Ag4InBi (space group P-6m2), at 8 GPa by AM05 → density of states within about 0.2 eV of the Fermi level 0.300 states/eV per atom
NiW (space group P4/mmm, tetragonal), -1.6% biaxial strain in the (001) plane by rSCAN → density of states within about 0.2 eV of the Fermi level 0.907 states/eV per atom, mean Fermi velocity 4.422 10⁵ m/s, energy relative to the unstrained cell 7.122 meV/atom, mean in-plane stress, positive in tension -5.482 GPa
WTaGe2Si2 (space group C2/m, monoclinic), +3% biaxial strain in the (010) plane, other dimensions held by DFT (PBEsol) (remark: doubtful: the k-mesh, or the interpolation on it, may be too coarse) → density of states within about 0.2 eV of the Fermi level 0.292 states/eV per atom
HfPd2Te4Se2 (space group P3m1) by r2SCAN+rVV10 → density of states within about 0.2 eV of the Fermi level 0.442 states/eV per atom
GaMnPt2 (space group Fm-3m, cubic), on the lattice of Co2MnGa by DFT (PBE) → density of states within about 0.2 eV of the Fermi level 0.619 states/eV per atom, mean Fermi velocity 4.354 10⁵ m/s, spin polarisation near the Fermi level -37.75 %, largest spin moment on one atom 3.095 μB
NiOsCl6 (space group C2) by DFT-LDA → density of states within about 0.2 eV of the Fermi level 0.493 states/eV per atom, largest spin moment on one atom 0.917 μB
MnCoNi6 (space group R-3m), at 16 GPa by DFT-LDA → density of states within about 0.2 eV of the Fermi level 1.452 states/eV per atom, spin polarisation near the Fermi level -15.49 %, largest spin moment on one atom 2.568 μB
SnHfP2I2 (space group Pm, monoclinic) by r2SCAN meta-GGA → density of states within about 0.2 eV of the Fermi level 0.252 states/eV per atom
Ta3Ti2C5 (space group C2/m) by revTPSS → density of states within about 0.2 eV of the Fermi level 0.299 states/eV per atom
NbRuSr2O6 (space group P4/mmm, tetragonal) by vdW-DF-C09 (remark: doubtful) → density of states within about 0.2 eV of the Fermi level 0.285 states/eV per atom, spin polarisation near the Fermi level -2.75 %, largest spin moment on one atom 0.523 μB
MoWTa2P4 (space group Pmm2, orthorhombic), +1% uniaxial strain along [100] by WC → density of states within about 0.2 eV of the Fermi level 0.448 states/eV per atom
Ni4GeSi3 (space group Pm), -1% uniaxial strain along [010] by PBE+rVV10L → density of states within about 0.2 eV of the Fermi level 0.286 states/eV per atom
Sn2Cu3Ni3 (space group Amm2, orthorhombic) by RPBE → density of states within about 0.2 eV of the Fermi level 0.566 states/eV per atom
Ni3PtSiGe3 (space group Pm, monoclinic) by r2SCAN meta-GGA → density of states within about 0.2 eV of the Fermi level 0.291 states/eV per atom
WC-type TaN, -1.5% biaxial strain in the (0001) plane by DFT-LDA → density of states within about 0.2 eV of the Fermi level 0.036 states/eV per atom, energy relative to the unstrained cell 13.10 meV/atom, mean in-plane stress, positive in tension -13.76 GPa
HfMoZr2Si4 (space group Pm, monoclinic) by DFT-LDA → density of states within about 0.2 eV of the Fermi level 0.546 states/eV per atom
TiTa2ZrSi4 (space group Pmm2, orthorhombic) by DFT (PBEsol) → density of states within about 0.2 eV of the Fermi level 0.538 states/eV per atom
Pt2Si (space group I4/mmm), +0.5% biaxial strain in the (001) plane by DFT (PBE) → density of states within about 0.2 eV of the Fermi level 0.278 states/eV per atom, mean Fermi velocity 9.531 10⁵ m/s, energy relative to the unstrained cell 0.724 meV/atom, mean in-plane stress, positive in tension 1.376 GPa
WTaN2 (space group P3m1, trigonal), +1% uniaxial strain along [0001] by DFT (PBE) → density of states within about 0.2 eV of the Fermi level 0.804 states/eV per atom, mean Fermi velocity 2.591 10⁵ m/s, energy relative to the unstrained cell 1.278 meV/atom, uniaxial stress, positive in tension 2.952 GPa
NiPTe3 (space group C2/m, monoclinic) by r2SCAN meta-GGA → density of states within about 0.2 eV of the Fermi level 0.607 states/eV per atom
CuNiRu (space group P3m1, trigonal), on the lattice of CoNiCu by DFT (PBEsol) → density of states within about 0.2 eV of the Fermi level 0.999 states/eV per atom, Drude plasma energy (mean over directions) 6.740 eV, Drude plasma energy (in the basal plane) 7.205 eV, Drude plasma energy (along c) 5.698 eV, resistivity times mean free path, ρλ (mean over directions) 5.812 10⁻¹⁶ Ω m², resistivity times mean free path, ρλ (in the basal plane) 5.064 10⁻¹⁶ Ω m²
NiCoRuSi6 (space group I4mm, tetragonal), at 6 GPa by r2SCAN meta-GGA → density of states within about 0.2 eV of the Fermi level 0.303 states/eV per atom
Ti3NbSi4 (space group Pmmm, orthorhombic) by DFT (PBEsol) → density of states within about 0.2 eV of the Fermi level 0.592 states/eV per atom
ordered Si0.5Ge0.125Sn0.375 (space group R3m, rhombohedral), +1.6% biaxial strain in the (0001) plane by DFT (PBE) → density of states within about 0.2 eV of the Fermi level 0.154 states/eV per atom, energy relative to the unstrained cell 4.341 meV/atom, mean in-plane stress, positive in tension 1.641 GPa